Simulation summary

DD-PBE0 on HSE06 geometries run on 4H-silicon carbide, substitutional osmium impurity at the silicon site (Os_Si), 4H, k site of the Si sublattice, charge state +1 with S = 1/2, near-Cs symmetry finished: spin population summed over all C atoms = 0.21 electrons, spin population summed over all Os atoms = 0.63 electrons, spin population summed over all Si atoms = 0.16 electrons